{"formula": "Cd₂Zn₄S₃Se₃", "sg": "P3m1", "case": "P substituting for S (PS) (site 1 of 3), substitution level 1/12", "xc": "PBEsol", "theoretical widest band gap in the vicinity of the Fermi level [eV]": 0.706, "theoretical ε(lowest unoccupied) − ε(highest occupied) [eV]": 0.000}
{"formula": "Mg₈Pd₂Sn₃", "sg": "Cmmm", "xc": "HSE06", "remark": "doubtful: it includes the strain energy of another functional's geometry", "formation enthalpy [eV per atom]": -0.3}
{"formula": "SrAlVO₅", "sg": "C2/c", "case": "neutral Sr-site vacancy (v_Sr), vs. pure elements, 32 atoms/cell", "xc": "PBEsol", "E_f [eV]": 9.1}
{"formula": "MgRuAs", "sg": "P6̄2m", "case": "neutral As-site vacancy (VAs) (next to 3 Mg and 6 Ru), simulation box of 54 atoms", "xc": "v2-sregTM", "density of states N(E) averaged over approximately EF ± 0.4 eV [states/eV per atom]": 0.510}
{"formula": "ilmenite CdSnO₃", "case": "Ca substituting for Sn (CaSn), substitution level 1/8", "xc": "r2SCAN", "unit-cell parameter a [angstrom]": 5.518, "lattice parameter c [angstrom]": 14.94, "average distance from the impurity site to the 6 nearest atoms [angstrom]": 2.316, "relative change in volume per atom [%]": 0.983}
{"formula": "Hf₂MoPtSi₂", "sg": "Pmn2₁", "xc": "HSE06", "theoretical electronic band gap [eV]": 0.0}
{"formula": "Pd3Se", "sg": "Cmcm", "case": "(100) surface, 11.5 Å film", "xc": "HSE06", "remark": "doubtful: it includes the strain energy of another functional's geometry", "E_surf [J/m²]": 1.2}
{"formula": "ZrCoC", "sg": "P6̄2m", "case": "neutral interstitial C (Cᵢ), simulation box of 27 atoms", "xc": "PBEsol", "density of states N(E) averaged over approximately EF ± 0.4 eV [states/eV per atom]": 0.496, "spin polarization near the Fermi level [%]": -13.77, "net spin magnetic moment per cell [Bohr magnetons]": 6.435, "maximum spin magnetic moment on a single atom [Bohr magnetons]": 0.889}